Task: estimate the r2SCAN+rVV10 result for the (11-20) facet of wurtzite indium(III) antimonide (outermost layer InSb, subsurface InSb).
Answer: displacement of surface indium atoms away from the middle of the slab -0.57 Å and displacement of surface antimony atoms away from the middle of the slab 0.26 Å

Task: estimate the r2SCAN result for the (101) facet of orthorhombic BaMg₄Zn (Pmma) (outermost layer a half layer of Mg, subsurface Ba).
Answer: vacuum work function 2.9 eV

Task: estimate the r2SCAN+rVV10 result for triclinic Sb₂S₆O₂₁ (P-1).
Answer: exfoliation energy (E_exf) 22.1 meV/Å^2, exfoliation energy per atom 24 meV atom⁻¹ and depth of the monolayer valence band maximum below the vacuum level 9.19 eV

Task: estimate the HSE06 result for the (0001) facet of trigonal Mg₂Ga₂Se₅ (P-3m1) (outermost layer Se, subsurface Ga, from the bulk band edges).
Answer: electron affinity χ 4.2 eV

Task: estimate the r2SCAN result for a self-localized hole in triclinic FeSi₄As₄ (P1) (remark: no self-trapped carrier was found).
Answer: trapping energy E_trap 0.00 eV

Task: estimate the r2SCAN result for the (110) facet of tetragonal MnNi₄ (I4/m) (outermost layer a half layer of Ni, subsurface Ni, Ni and Ni).
Answer: vacuum work function 4.5 eV

Task: estimate the r2SCAN result for orthorhombic ErCoC₂ (Amm2).
Answer: NN C–C separation 1.38 Å, d_NN(Co–C) 1.91 Å and d_NN(Er–C) 2.60 Å

Task: estimate the r2SCAN+rVV10 with HSE06 band edges result for Li on Cd's site in MgCd4Te5 (R3m) (site 3a at 0 0 0.4, in the growth that favours it most) (remark: further charges may be stable).
Answer: energy of defect formation with the Fermi level at the gap centre 0.21 eV

Q: What does CCSD(T) embedded in RPA+ give for Li vacancy hopping in rocksalt lithium iodide (-1 charge state)?
A: The activation energy for one nearest-neighbor hop (4.26 Å) is 0.27 eV.

Q: What does r2SCAN with HSE06 band edges give for Al on Hf's site in Hf2N2Se (P63/mmc)?
A: The (0/−) level relative to the valence band maximum is 0.01 eV and the (0/−) level's depth below the conduction band minimum is 1.46 eV.

Q: What does r2SCAN with HSE06 band edges give for a Vac_{Ge} center in tetragonal Zn₂GeSiP₄ (I-4) (remark: further charges may be stable)?
A: The emission FWHM at room temperature for electron capture in charge state +1 is 0.37 eV.

Task: estimate the r2SCAN+rVV10 result for the (001) surface of In2(C2O4)(SeO3)2·4H2O (P-1) (ending in O over O and H).
Answer: directionally averaged tensile surface stress 0.5 N/m

Task: estimate the r2SCAN result for the (111) facet of orthorhombic SrCu₂O₃ (Cmmm) (outermost layer O, subsurface Cu).
Answer: sphere-integrated magnetisation of the outermost copper atoms 0.38 μ_B

Task: estimate the HSE06 result for the (101) surface of Zn2SnSiAs4 (I-4) (ending in As over Zn, from the bulk band edges).
Answer: electron affinity χ 3.7 eV

Q: What does HSE06 give for a disordered solid solution of CdSn(As₀.₂₅P₀.₇₅)₂ (I-42d)?
A: The computed band-gap energy is 1.0 eV.

Q: What does r2SCAN+U give for the (001) facet of DyFeO₃ orthoferrite (outermost layer O, subsurface 2 O and Dy, from the bulk band edges) (remark: 4f levels left out)?
A: The electron affinity χ is 2.8 eV.

Task: estimate the r2SCAN with HSE06 band edges result for a Vac_{La} center in tetragonal LaZnSbO (P4/nmm).
Answer: (0/−) level relative to the valence band maximum 0.01 eV, (0/−) level's depth below the conduction band minimum 0.57 eV, (−/2−) level relative to the valence band maximum 0.05 eV, (−/2−) level's depth below the conduction band minimum 0.53 eV, (2−/3−) level relative to the valence band maximum 0.11 eV and (2−/3−) level's depth below the conduction band minimum 0.47 eV

Q: What does r2SCAN give for the (10-10) facet of trigonal Tl₃V₅O₁₄ (P31m) (outermost layer O, subsurface Tl)?
A: The displacement of surface oxygen atoms away from the middle of the slab is -0.05 Å.

Task: estimate the HSE06 result for a S_{Zn} center in cubic Zn₄SeS₃ (P-43m).
Answer: zero-phonon line for hole capture in charge state -1 1.87 eV, structural relaxation energy after a defect of charge -1 captures a hole 1.46 eV, mean energy of the phonons coupled to hole capture by a centre of charge -1 12 meV, lower bound to the Huang-Rhys S factor for hole capture at a centre in charge state -1 123.5 and classical nonradiative hole-trapping barrier (defect charge -1 before capture) 0.03 eV

Task: estimate the HSE06 result for the (010) surface of CaNbF7 (P21/m) (ending in F over F and CaNbF3, from the bulk band edges).
Answer: ionization potential 11.3 eV

Task: estimate the r2SCAN with HSE06 band edges result for a F_{S} center in tetragonal Zn₃BeS₄ (I-42m).
Answer: (+/−) level relative to the valence band maximum 2.49 eV and (+/−) level's depth below the conduction band minimum 1.51 eV

Task: estimate the r2SCAN+rVV10 with HSE06 band edges result for a Wᵢ center in rhombohedral tungsten disulphide (in the growth that favours it most) (remark: further charges may be stable).
Answer: defect formation energy of the +3 charge state for E_F at the valence band edge 4.07 eV, defect formation energy of the +2 charge state for E_F at the valence band edge 3.60 eV, defect formation energy of the +1 charge state for E_F at the valence band edge 3.94 eV and defect formation energy of the 0 charge state for E_F at the valence band edge 4.83 eV

Q: What does r2SCAN+rVV10 give for the (111) facet of triclinic C₁₂H₂₄MgO₂ (P-1) (outermost layer H (out of H₆C₃), subsurface H, H₂C (out of H₈C₅), H₆C₄ (out of H₈C₅), H, H₅C₃ (out of H₆C₃) and HO)?
A: The surface formation energy is 0.4 J m⁻².

Q: What does r2SCAN give for the (001) facet of perovskite barium hafnium sulfide (outermost layer 2 S, subsurface S)?
A: The offset of occupied surface levels above the VB edge is 0.38 eV and the directionally averaged tensile surface stress is 0.5 N/m.